First-principles data

Calculations on InGa3P2Sb2 (Cmm2) (P1 order) with SCAN0 (remark: doubtful: it includes the strain energy of another functional's geometry) yield an energy relative to the Cmm2 order of -0.020 meV/atom.
With HSE06 hybrid DFT, we obtain for MoO8V2 (P1) (P1-ordered) (remark: doubtful: it includes the strain energy of another functional's geometry) an energy relative to the Cmm2 order of -6.774 meV/atom.